Computed values

Hf₅Si₃(10-10) [P6₃/mcm]/AlN(11-20) [P6₃mc] by r2SCAN+rVV10 with HSE06 band edges (remark: this method failed a lab check: a barrier's change between two metals on one substrate) => n-type SBH 2.30 eV, p-type SBH 3.35 eV
Ru(10-11) [P6₃/mmc]/AlInN₂(010) [Pmc2₁] [wurtzite (10-10)] by r2SCAN+rVV10 with HSE06 band edges (remark: this method failed a lab check: a barrier's change between two metals on one substrate) => n-type SBH 0.480 eV, p-type SBH 2.04 eV
BaSi₆ on a SiGe(001) substrate by r2SCAN with HSE06 band edges => n-type SBH 0.982 eV, p-type SBH 0.0521 eV
P21/m Pt6Si5(001) on P-3m1 MgCl2(0001) by r2SCAN+rVV10 with HSE06 band edges (remark: this method failed a lab check: a barrier's change between two metals on one substrate) => n-type SBH 2.32 eV, p-type SBH 4.69 eV
HgIn(01-12) [R-3m]/Si(111) [Fd-3m], coincidence cell 2 by r2SCAN+rVV10 with HSE06 band edges (remark: this method failed a lab check: a barrier's change between two metals on one substrate) => n-type SBH 0.563 eV, p-type SBH 0.553 eV
Au(100) [Fm-3m]/RbF(100) [Fm-3m] by r2SCAN+rVV10 with HSE06 band edges (remark: this method failed a lab check: a barrier's change between two metals on one substrate) => n-type SBH 4.07 eV, p-type SBH 3.67 eV
HfMo₂(100) [Fd-3m]/SrO(100) [Fm-3m] by r2SCAN+rVV10 with HSE06 band edges (remark: this method failed a lab check: a barrier's change between two metals on one substrate) => n-type SBH 0.437 eV, p-type SBH 4.34 eV
Al(100) [Fm-3m]/KBr(100) [Fm-3m] by r2SCAN+rVV10 with HSE06 band edges (remark: this method failed a lab check: a barrier's change between two metals on one substrate) => n-type SBH 2.75 eV, p-type SBH 2.77 eV
Pm-3m LuPd(100) on Fm-3m NaCl(100), fit 2 by r2SCAN+rVV10 with HSE06 band edges (remark: this method failed a lab check: a barrier's change between two metals on one substrate) => n-type SBH 2.04 eV, p-type SBH 4.65 eV
ML PtTe₂/HfTe₂ by r2SCAN+rVV10 with HSE06 band edges (remark: this method failed a lab check: a barrier's change between two contacts, against spectra) => n-type SBH 0.838 eV, p-type SBH -0.187 eV
ZrO2-terminated cubic perovskite-type BaZrO₃(001)–Zr(0001) interface by r2SCAN+rVV10 with HSE06 band edges => n-type SBH 0.663 eV
Au(111) [Fm-3m]/AgAlTe₂(101) [I-42d] by r2SCAN+rVV10 with HSE06 band edges (remark: this method failed a lab check: a barrier's change between two metals on one substrate) => n-type SBH 1.25 eV, p-type SBH 0.709 eV
monolayer ZrNCl on IrO2(110) by r2SCAN+rVV10 with HSE06 band edges (remark: this method failed a lab check: a barrier's change between two contacts, against spectra) => n-type SBH 1.25 eV, p-type SBH 1.63 eV
monolayer MoTe2 on RuO2(110) by r2SCAN+rVV10 with HSE06 band edges (remark: this method failed a lab check: a barrier's change between two contacts, against spectra) => n-type SBH 1.06 eV, p-type SBH 0.314 eV
WC on an In₂AsP(110) substrate by r2SCAN with HSE06 band edges (remark: this method failed a lab check: a barrier's change between two contacts on one III–V crystal; this method failed a lab check: a barrier's change between two nitrides or other such compounds on Si or Ge) => n-type SBH -0.125 eV, p-type SBH 0.875 eV
Mg(0001) [P6₃/mmc]/AlN(0001)A [P6₃mc] by r2SCAN+rVV10 with HSE06 band edges (remark: this method failed a lab check: a barrier's change between two metals on one substrate) => n-type SBH 2.34 eV, p-type SBH 3.30 eV [observed: Mg on AlN: Schottky barrier for electrons 1.64 eV (film, counter-electrode)]